DFT results

[HSE06] orthorhombic Ga2Ca5N4 in Cmce, no. 64 (remark: doubtful: it includes the strain energy of another functional's geometry): E_f = -0.77 eV/atom
[r²SCAN] triclinic Sc4CSeS2 in P-1, no. 2, (001)-plane biaxial strain: +1.2%: mean atomic volume = 17.4 Å3/atom
[N12] double perovskite CoCa2TeO6, ferromagnetic configuration: magnetization M = 0.30 μB per atom
[PET-OMat-S (machine-learned potential)] trigonal NiZn2K3Na3O6 in P31m, no. 157 (remark: without LO-TO splitting): ω_max(Γ) = 647 1/cm